Q: What does r2SCAN give for InGaAl2P4 [P-42m] (+2.4% axial strain in the [001] direction)?
A: The lattice constant a is 5.538 Å, the lattice constant c is 5.688 Å, the density is 3.450 g/cm³, the mean distance to the nearest neighbour is 2.403 Å, the shortest distance from In to its first shell of neighbours is 2.522 Å and the longest distance from In to its first shell of neighbours is 2.522 Å.

Task: estimate the HSE12s result for TaNbPt3 [Cmcm].
Answer: volume 15.8 Å³/atom

Task: estimate the optB88-vdW result for V2Fe [P-3m1] (lattice fixed to that of V2Ru).
Answer: density of states within about 0.2 eV of the Fermi level 0.770 states/eV per atom

Task: estimate the r2SCAN result for Ni2AuIn [P4/mmm] (remark: doubtful).
Answer: mean Fermi velocity 4.012 10⁵ m/s

Task: estimate the PBEsol result for ZrAu6Al [P4/mmm].
Answer: lowest optical phonon at the zone centre (negative if imaginary) 22.00 cm⁻¹

Task: estimate the r2SCAN result for Zr2WGe2Si4 [C222] (lattice fixed to that of Ta2WGe2Si4).
Answer: mean distance to the nearest neighbour 2.576 Å and mean distance from the Zr site to its 14 nearest neighbours 2.867 Å

Q: What does HSE06 give for MgCd3Se4 [P-43m]?
A: The calculated band gap is 2.04 eV.

Q: What does PBEsol give for ordered RbCl0.25Br0.75 [Pm-3m] (-2.4% axial strain in the [110] direction)?
A: The volume is 38.6 Å³/atom.

Q: What does MACE-MPA-0 (machine-learned potential) give for L12 MnNi3 [Pm-3m] (remark: without LO-TO splitting)?
A: The highest zone-center phonon frequency is 264 cm-1.

Task: estimate the MACE-MPA-0 (machine-learned potential) result for AgMg5 [P-62m].
Answer: formation energy -0.07 eV/atom

Task: estimate the r²SCAN+D3(BJ)-ATM result for Zr6ScGa2P3 [C2/m].
Answer: formation energy -0.85 eV/atom

Q: What does PBEsol give for ScZr4 [I4/m]?
A: The lowest optical phonon at the zone centre (negative if imaginary) is 101.6 cm⁻¹, the resistivity from phonons at 300 K (in the basal plane) is 61.27 μΩ cm, the resistivity from phonons at 300 K (along c) is 60.31 μΩ cm, the electron-phonon coupling constant λ is 1.103 and the electrons' mean free path at 300 K is 1.614 nm.

Q: What does HSE06 give for TiSnTaSe6 [P3m1]?
A: The calculated band gap is 0.00 eV.

Q: What does LDA give for Hg6S3Se2Te [P3m1]?
A: The volume is 27.3 Å³/atom.

Task: estimate the PET-OMat-S (machine-learned potential) result for Hf2AlC MAX phase [P63/mmc].
Answer: shear modulus (Hill average) 98.08 GPa, Young's modulus (Hill average) 237.8 GPa, elastic constant C11 272.2 GPa, elastic constant C12 66.64 GPa, elastic constant C13 74.28 GPa and elastic constant C33 264.7 GPa

Task: estimate the BEEF-vdW result for Ba2Y2O5 [C2/m].
Answer: lowest optical phonon at the zone centre (negative if imaginary) 79.50 cm⁻¹

Q: What does PBEsol give for Na2ThAs2 [P-3m1]?
A: The elastic constant C33 is 56.38 GPa, the elastic constant C44 is 27.20 GPa, the Poisson's ratio (Hill average) is 0.243, the longitudinal speed of sound in a polycrystal is 3.856 km/s, the transverse speed of sound in a polycrystal is 2.247 km/s and the elastic Debye temperature is 251.0 K.

Q: What does LDA give for Ge2SiC [P-4m2] (at 6 GPa)?
A: The volume is 15.3 Å³/atom.

Q: What does PET-OMAD-S (machine-learned potential) give for Sc2YN3 [Immm]?
A: The formation energy is -1.97 eV/atom.

Task: estimate the WC result for InGa2BSb4 [Pm] (+3% (001) biaxial strain, out-of-plane dimension fixed).
Answer: calculated band gap 0.00 eV

Q: What does TPSS give for HIrS2 [R3m]?
A: The formation energy is -0.21 eV/atom.

Q: What does PBEsol give for CaZnGa [P63/mmc]?
A: The density of states within about 0.2 eV of the Fermi level is 0.414 states/eV per atom, the shear modulus (Hill average) is 40.53 GPa, the Young's modulus (Hill average) is 96.07 GPa, the elastic constant C11 is 139.3 GPa, the elastic constant C12 is 25.97 GPa and the elastic constant C13 is 29.59 GPa.

Task: estimate the HSE06 result for lead metaniobate [C2/m] (under biaxial strain of -3% in the (001) plane).
Answer: lowest optical phonon at the zone centre (negative if imaginary) 53.71 cm⁻¹

Q: What does PET-OMat-S (machine-learned potential) give for ZrIrPtAu [Pmmm]?
A: The lowest optical phonon at the zone centre (negative if imaginary) is 100.0 cm⁻¹.

Task: estimate the SevenNet-l3i5 (machine-learned potential) result for Hf2MnRh [P4/mmm].
Answer: formation energy -0.58 eV/atom

Task: estimate the HSE06 result for PdAuAgGa [I-4m2].
Answer: volume 16.1 Å³/atom

Q: What does r2SCAN give for Al3PBi2 [P3m1]?
A: The density is 5.251 g/cm³, the mean distance to the nearest neighbour is 2.569 Å, the lattice constant a is 4.272 Å, the lattice constant c is 21.20 Å and the mean distance from the Bi site to its 4 nearest neighbours is 2.696 Å.

Task: estimate the PBEsol result for ordered Cd0.4Hg0.6Te [R3m] (remark: without LO-TO splitting).
Answer: highest zone-center phonon frequency 152 cm-1

Task: estimate the PET-OMat-S (machine-learned potential) result for CdHgZn2Se4 [Cm].
Answer: formation energy -0.54 eV/atom

Q: What does PET-OMat-S+D3(BJ) (machine-learned potential) give for MgCd3Sn2O8 [R-3m]?
A: The bulk modulus is 132 GPa.

Q: What does HSE06 give for Fe4Pd6ZnAg [I4/mmm] (remark: doubtful: the cell isn't fully relaxed)?
A: The volume is 14.8 Å³/atom.

Q: What does r2SCAN give for Rb2CdGeSe4 [I-42m]?
A: The mean electron effective mass is 0.53 m_e.